| formula | symmetry | system | method | remark | result |
|---|---|---|---|---|---|
| monoclinic hafnium oxide | - | Si incorporated on the Hf sublattice complexed with Sc incorporated on the Hf sublattice, charge state -1, C1 symmetry | r2SCAN meta-GGA | - | average distance between the defect Si atom and 3 neighboring O atoms 1.665 Å; net μ_spin 0 Bohr magnetons |
| MeSH adsorbed on bare W(110) | - | coverage 0.88 per nm², reacted: split into CH3S (on W) and H (on W), 1 S-H bond opened | rev-vdW-DF2 | the same calculation in r2SCAN+rVV10 missed its lab check; other products may be lower | adsorption energy of the reacted state relative to the gas-phase molecule (negative if exothermic) -3.20 eV |
| gaseous CF3NF2 | - | name: pentafluoromethylamine | binary-encounter-Bethe (BEB) theory on Hartree-Fock orbitals with an ωB97M-V threshold | not checked against measurements | rate coefficient for ionization by electron impact (Maxwell–Boltzmann distribution, k_BT_e = 2 eV) 1.5e-17 m³/s; rate coefficient for ionization by electron impact (Maxwell–Boltzmann distribution, k_BT_e = 3 eV) 2.1e-16 m³/s; rate coefficient for ionization by electron impact (Maxwell–Boltzmann distribution, k_BT_e = 5 eV) 2.5e-15 m³/s; rate coefficient for ionization by electron impact (Maxwell–Boltzmann distribution, k_BT_e = 10 eV) 2.3e-14 m³/s |
| the Ta adatom on Al/Ta-terminated D022 Al3Ta(112) | - | ideal cut | r2SCAN meta-GGA | not checked against measurements; its lowest form is Ta on Al's site plus Al adatom; a lower path may exist; uses lower magnetic states in which it wasn't relaxed | harmonic TST attempt frequency for the hop across [111̄] 0.48 THz; imaginary frequency at the top of the migration barrier across [111̄], given as a positive number 1.2 THz |
| an O vacancy near the interface of monoclinic HfO2(001) on amorphous SiO2 | - | 3.5 Å into the monoclinic HfO2 from interface 2, at a site bonded to 3 Hf | HSE06 hybrid DFT | one site in one model; this method missed its lab check | effective correlation energy U_eff at charge state -1 0.06 eV |
| gas-phase ion-pair formation e⁻ + GeCl2(py) → GeCl(py)⁺ + Cl⁻ + e⁻ | - | py: pyridine | B2GP-PLYP-D3(BJ)//ωB97X-D3(BJ) | not checked against measurements | thermodynamic threshold energy at 0 K 6.30 eV |
| surface reaction Ti(CH₃CH(CH₂)CH₃)I3(ads) + H(ads) → TiI₃(ads) + CH₃CH(CH₃)CH₃(ads) on aluminum-terminated Al₃Ti(110) | - | - | harmonic transition-state theory on optB88-vdW//rev-vdW-DF2 | the same calculation in rev-vdW-DF2 missed its lab check on barriers; the path may rise further; only an estimate, as no saddle converged | 200 °C forward rate constant per site at unit coverages, log10(k/s⁻¹) 5.5; 300 °C forward rate constant per site at unit coverages, log10(k/s⁻¹) 6.9; 400 °C forward rate constant per site at unit coverages, log10(k/s⁻¹) 7.9; log10 of the reverse reaction rate per site in s⁻¹ at unit coverages and 300 °C 0.1 |
| a-SiO₂ with F coverage of 4.1 nm⁻² | - | O atom (in C4H8O; bonded to C, and to Si of the surface) of reacted butanal (inserted into a surface Si-O bond), 0.69 nm⁻² coverage | HSE06 ΔSCF on r²SCAN+rVV10 geometries | its lab check passed, but had no case like this; one small patch, and a learned potential made the glass; the surface is metastable, as it has a lower form; other products may be lower | binding energy Eb of the oxygen 1s level with respect to the vacuum level of the surface without adsorbates (calibrated to one measured line) 538.43 eV; ΔBE(O 1s) vs. the substrate peak -0.37 eV |
| Si(111):H with one H per top Si | - | etch step (*Si)GeH3 + HF(g) → *SiH + GeH3F(g) (HF breaking the last Ge-Si back bond), 1.15 nm² surface cell | transition-state theory on rev-vdW-DF2//r²SCAN+rVV10 | r2SCAN+rVV10 missed its lab check on barriers | lg(r/s⁻¹) per free surface site at 25 °C, starting from the gas at a pressure of 1 Torr -23.3; lg(r/s⁻¹) per free surface site at 250 °C, starting from the gas at a pressure of 1 Torr -12.1; lg(r/s⁻¹) per free surface site at 600 °C, starting from the gas at a pressure of 1 Torr -6.0; log10(k/s⁻¹) from the adsorbed state at 25 °C -16.5 |
| polar Pca2₁ ZrO₂ containing Sc on 6.25% of cation sites together with compensating O-site vacancies on 1.56% of O sites | - | (001) film, εxx = εyy = -3%, single SQS cell (Zr₃₀Sc₂O₆₃) | r²SCAN+rVV10 | not checked against measurements | a 5.102 Å; cell parameter b 4.908 Å; cell parameter c 5.200 Å |
| one NH₃ molecule on suspended single-layer h-BN with a tetravacancy (one N plus its three neighbors) whose 6 edge atoms are substituted with O | - | at the physisorption minimum | r²SCAN+rVV10 | - | closest N(molecule)···O(sheet) contact 3.07 Å; longest N-H bond length in the molecule 1.018 Å; maximum atomic displacement Δr_max within the membrane 0.17 Å; total m_spin 0.00 Bohr magnetons |
| gaseous Ta(OtBu)5 | - | - | PBE0-D3(BJ) | - | shortest Ta-O bond length (center to ligand) 1.871 Å; longest Ta–O distance from central atom to ligand 1.925 Å; IAO charge on the central Ta 1.82 e; Bader partial charge on the Ta centre 3.04 e |
| β-Ga2O3 | C2/m | N on O's site next to a vacancy of O, charge +2, spin 1/2, on the O site with 4 Ga at a mean 2.01 Å and the O site with 3 Ga at a mean 1.87 Å, about C1 symmetry, nucleus: Ga with 6 O at 1.92 to 2.09 Å, 3.43 Å from the atom with the most spin | r²SCAN on HSE06 geometries | the isotropic part lacks core polarization; in a test radical the isotropic part was over 25% off the all-electron value | ⁶⁹Ga isotropic hyperfine coupling -7.43 MHz; anisotropic part (A∥ − a_iso)/2 of the ⁶⁹Ga hyperfine interaction 0.38 MHz |
| amorphous In-Zn-O with In:Zn = 2:1 | - | O atom (bonded to 4 In; 2.90 Å from the defect) at an O vacancy (charge +2; the missing O was bonded to 4 In; nearest metals In at 2.0 Å, In at 2.1 Å, In at 2.3 Å, In at 2.6 Å and In at 3.4 Å) | HSE06 on r²SCAN geometries | such values missed their lab check; a learned potential made the glass | ¹⁷O quadrupolar coupling constant C_Q 1.83 MHz |
| gas-phase dissociative ionization e⁻ + BMe3 → BMe2 + CH3⁺ + 2 e⁻ | - | - | PBE0-D3(BJ)//ωB97X-D3(BJ) | not checked against measurements | thermodynamic threshold energy at 0 K 14.28 eV |
| cubic titanium nitride | Fm3̄m, no. 225 | Si diffusion by exchange with a vacancy, on the Ti sublattice, in a pair with one Ti vacancy | r2SCAN meta-GGA | not checked against measurements; activation energies built on it missed their lab check | migration barrier in all three dimensions 3.69 eV; E_saddle,max (solute hops) − E_min (solute–vacancy pair) 1.51 eV |
| clean Mo(110) surface | - | reaction MoOF4 → MoOF3* + F* at a full inhibitor layer of butanethiol (bound by BuSH → C4H9S* + ½ H2; 5.9 per nm²), less one molecule per cell,, in-plane cell area 1.54 nm², pressure of the gas 10 Pa | transition-state theory on r²SCAN+rVV10 | not checked against measurements; from a constrained structure, not a true saddle; the adsorbed precursor is ionized, so this holds only at about one per cell; the inhibitors move aside, over an unknown barrier; the top may be a constrained point on the way into the layer; with estimated vibrations | log10 of the prefactor of the reaction from the adsorbed state in s⁻¹ at 400 °C 12.2; log10 of the surface reaction rate constant relative to the adsorbed state, k in s⁻¹, T = 400 °C 9.4 |
| diffusion of the Si self-interstitial along the Σ5 (310)[001] symmetric tilt grain boundary in fluorite NiSi2 | - | - | r2SCAN meta-GGA | not checked against measurements; the defect's lowest form includes an antisite, and might come apart; a path might leave an antisite behind | [13̄0] migration barrier 1.58 eV; lowest activation energy for migration along the boundary minus that in the bulk 0.05 eV; migration barrier in the easiest direction minus the bulk's, plus the segregation energy -3.34 eV |
| cubic PdAl | P2₁3, no. 198 | Pd-rich by 0.2 at.% | PBEsol + dilute-defect thermodynamics | the same calculation in r2SCAN missed its lab check on diffusion in compounds | effective activation energy for Al vacancy-mediated diffusion at 300 °C (formation + migration) 2.18 eV; effective activation energy for Pd vacancy-mediated diffusion at 300 °C (formation + migration) 4.48 eV; effective activation energy for diffusion via the Al antisite-vacancy pair at 300 °C (formation + migration) 7.70 eV; effective activation energy for diffusion via the Pd antisite-vacancy pair at 300 °C (formation + migration) 2.06 eV; effective Ea of diffusion by the divacancy mechanism at 300 °C, sum of formation and migration energies 4.17 eV; Q_eff (300 °C, Al interstitial, formation + migration) 4.75 eV |
| amorphous In-Zn-O with In:Zn = 1:5 | - | Zn atom (bonded to 4 O; 3.52 Å from the defect) at an O vacancy holding one H (charge +1; as H on metal; the missing O was bonded to 4 Zn; nearest metals Zn at 1.8 Å, Zn at 1.8 Å, Zn at 2.4 Å, Zn at 2.9 Å and Zn at 3.1 Å) | r2SCAN meta-GGA | not checked against measurements; a learned potential made the glass; without the cell's charged background, about 0.2 eV higher per unit of positive charge; with the core hole its sign may differ | initial-state ΔBE(Zn 1s) vs. the Zn mean in the defect-free film 0.12 eV; initial-state chemical shift of the Zn 1s XPS binding energy from the same atom's defect-free value -0.29 eV |
| an isolated pair of neutral O and Te atoms | - | lowest electronic state found | scalar-relativistic r²SCAN | - | HOMO energy at 1.1 Å -4.78 eV; HOMO energy at 1.2 Å -4.85 eV; HOMO energy at 1.3 Å -5.02 eV; HOMO energy at 1.4 Å -5.23 eV; HOMO energy at 1.5 Å -5.46 eV; HOMO energy at 1.6 Å -5.70 eV |
| the reaction CCHCHCHCHC* → CCHCHCHCC* + H* on Si-terminated TiSi(210) (axes b < c < a) | - | - | r²SCAN+rVV10//rev-vdW-DF2 | not checked against measurements | ΔE of reaction with adsorbates at infinite separation 0.55 eV |
| gas-phase reaction HN(CH3)2 + cyclo[NHSiH2NHSiH2] → CH3N(CH3)SiH2NHSiH2NH2 | - | second reactant: a molecular model of a silazane ring of two Si; surface modeled: silicon nitride | PW6B95-D3(BJ)//ωB97X-D3(BJ) | not checked against measurements; a structure keeps a stray imaginary mode | enthalpy of the singlet transition state relative to the separated reactants at 298 K 39.0 kJ/mol |
| isolated slab with 16 metal-atom layers built from bulk P21/c ZrO₂ in the (1̄01) orientation | - | clean surface | r²SCAN+rVV10 | not checked against measurements | layer-averaged bond length for cation layer 7 (layer 1 outermost, both faces averaged) 2.144 Å; layer-averaged bond length for cation layer 8 (layer 1 outermost, both faces averaged) 2.144 Å |
| zinc-blende gallium arsenide | F4̄3m, no. 216 | As-on-Ga antisite defect, charge +1, spin 1/2, about Td symmetry, nucleus: As with 4 As at 2.53 to 2.54 Å, part of the defect, 2.53 Å from the atom with the most spin | PBEsol on HSE06 geometries | the isotropic part lacks core polarization; in a test radical the isotropic part was over 25% off the all-electron value | Fermi contact hyperfine constant of ⁷⁵As 2382 MHz; axial component T of the As-75 hyperfine tensor (A∥ = a_iso + 2T) 0.00 MHz |
| polar o-phase (Pca21) Hf₀.₅Zr₀.₅O₂ (100) film with 6 layers of metal ions and vacuum on both sides | - | polar axis c, Hf and Zr in alternate planes, 1×2 cell, bare, doped with 1 Sr for Hf and 1 O vacancy per 51 Å² cell, dopants in the outermost cation layer at the face with the lower vacuum level before doping | one-shot HSE06 on r²SCAN+rVV10 orbitals and geometries | the same calculation in r2SCAN+rVV10 missed its lab check | segregation energy from the film's middle (negative if favorable) -1.847 eV per Sr |
| amorphous Ga-Zn-O with Ga:Zn = 2:1 | - | O atom (bonded to 2 Ga and 1 Zn; 3.61 Å from the defect) at interstitial H (charge -1; as a hydroxyl; nearest metals Zn at 2.4 Å, Zn at 2.5 Å, Zn at 2.6 Å, Zn at 2.8 Å and Ga at 2.8 Å) | r2SCAN meta-GGA | such values missed their lab check; a learned potential made the glass; metals trap two of the electrons, and in HSE06 such forms are almost never as stable as charge +1; includes a lasting rearrangement of the glass | ¹⁷O quadrupolar coupling constant C_Q 4.19 MHz; asymmetry ηQ of the quadrupole coupling tensor 0.42 |
| epitaxial V strained to the in-plane lattice of Ir(100) | - | θ = 2 ML | r²SCAN+rVV10 | - | work function, φ 3.62 eV; d_min(first layer–Ir_sub) 2.61 Å; absolute value of the Hirshfeld-projected spin moment per atom, top layer 2.22 Bohr magnetons; d-band center of the top layer relative to the Fermi level 0.54 eV |
| a-InGaZnO₄ at a low density of 5.24 g/cm³ | - | O atom (of a hydroxyl; neighbours Zn at 2.03 Å (which has 4 O), Zn at 2.11 Å (4 O), Zn at 2.12 Å (4 O); H at 0.971 Å; 0.97 Å from the defect) at interstitial H (charge +1; as a hydroxyl; nearest metals Zn at 2.5 Å, Zn at 2.6 Å, Zn at 2.6 Å, In at 2.7 Å and In at 3.2 Å), 1 eV smearing, energy calibration from the experimental ZnO peak position | r²SCAN with a full core hole | such values missed their lab check; a learned potential made the glass; includes a lasting rearrangement of the glass | O K-edge XANES onset energy at σ = 0.25 Mb 533.44 eV; E_centroid (O K-edge XAS, 528–548 eV) 539.03 eV; E_peak (O K-edge XAS, peak 1 of 2) 535.9 eV; energy of the 2nd of 2 peaks in the O K-edge XANES 537.6 eV |
| amorphous SiCN:H dielectric whose H atomic fraction is 39% (represented by Si₃₆N₂₂C₂₈H₅₄) | - | reaction Si-CH3 + HCl → Si-Cl + CH4 of one molecule with one Si-CH3 bond, one representative 1.86 Å Si–C bond, first shell of attacked Si: 2 N + 2 C, of leaving C: 3 H + 1 Si at 110°, 110° and 113° from the bond, values at the reaction saddle point | r²SCAN+rVV10 | the glass is a bond-switching model; the highest of 2 saddles; a higher saddle may lie on the way | Bader effective charge of the Si being attacked 2.92 e; AIM charge on the departing carbon atom -0.51 e; atoms-in-molecules (AIM) net charge of the molecule's chlorine -0.75 e; partial charge (Bader) on the transferred H 0.26 e |
| the gas-phase reaction SiBr2I2 → SiBr2 + I2 | - | - | r²SCAN-D4//PBE0-D3(BJ) | the same calculation in ωB97M-V missed its lab check on main-group barriers; the saddle lies below the separated products | enthalpy barrier at 298 K for one step 271.8 kJ/mol |
| second intermediate in the aqueous cleavage of the Si-O bond of Si(NH2)2(OH)-OSiH3 (a cluster model of silicon oxynitride) by HF | - | 3 further explicit waters, etchant at 1 mol/L, associative path; at this point: adduct | B3LYP-D4/C-PCM | - | Si–O distance to the leaving group 1.669 Å |